compound, system, method, remark, minimum Rh-Rh bond length between adsorbate and surface [Å], minimum adsorbate–surface C–Rh distance [Å], minimum adsorbate–surface O–Rh distance [Å], largest Rh-C bond length inside the adsorbate [Å], largest C-O bond length inside the adsorbate [Å], largest Rh-O bond length inside the adsorbate [Å]
Rh(hfac)(CO)2 adsorbed on Rh(111) precovered with 2.5 CH3 per nm², "1.57 nm² cell, hfac: hexafluoroacetylacetonate", rev-vdW-DF2, the search may have missed a lower arrangement of the layer, 2.49, 1.97, 2.36, 2.02, 1.35, 2.15